DFT results

r2SCAN+rVV10 run on Mg5ZnSe (P4/mmm) finished: formation energy = -0.16 eV per atom
DFT-r2SCAN run on BaPdZn2 (R-3m), on the lattice of BaCuZn2 finished: mean distance to the nearest neighbour = 2.757 Å, mean distance from the Pd site to its 6 nearest neighbours = 2.537 Å
r2SCAN+rVV10 run on Sn2PtS3Se3 (Cm), -1% biaxial strain in the (001) plane finished: lattice constant a = 18.92 Å, lattice constant b = 3.666 Å, lattice constant c = 5.973 Å, density = 6.137 g/cm³, mean distance to the nearest neighbour = 2.509 Å, shortest distance from Sn to its first shell of neighbours = 2.552 Å
DFT (LDA) run on V4NbGe4 (I4/m) finished: density of states within about 0.2 eV of the Fermi level = 0.917 states/eV per atom